Computed values

r2SCAN on r2SCAN+rVV10 geometries predicts that a free-standing (110) film of 2 cation layers cut from tetragonal (P42/nmc) HfO2 (indexed on a 3.6 × 3.6 × 5.2 Å cell, in-plane lattice relaxed, with areas as cut, bare) (remark: not checked against measurements) has an energy of the crystal that it was cut from relative to the bulk monoclinic (P21/c) phase of 147.5 meV per cation.

PBEsol on r2SCAN+rVV10 geometries predicts that a free-standing (100) film of 8 cation layers cut from tetragonal (P42/nmc) Hf0.5Zr0.5O2 (indexed on a 3.6 × 3.6 × 5.2 Å cell, Hf and Zr in alternate planes, with 1 × (3 O replaced by 2 N) on each face per 37 Å² cell) (remark: not checked against measurements) has an energy of the crystal that it was cut from relative to the bulk monoclinic (P21/c) phase of 106.7 meV per cation.